Calculated properties

Within rev-vdW-DF2, the band of the scissor of CH2 bonded to C and Ru (mixed with the C-C stretch of CH2 bonded to C and Ru; antisymmetric deformation of CH3 bonded to C; 2 modes per cell) at the reacting site after the step O-H* + Ru(EtCp)(dmpd) → O-Ru(dmpd)* + EtCpH (dmpd = 2,4-dimethylpentadienyl) on α-cristobalite SiO₂(101) surface with 4.9 single silanol groups per nm² (simulation cell of 1.6 nm²) (remark: not checked against measurements; the product may have lower forms) is found to have an infrared intensity I⊥ (per cell, field perpendicular to the surface plane) of 0.7 km/mol.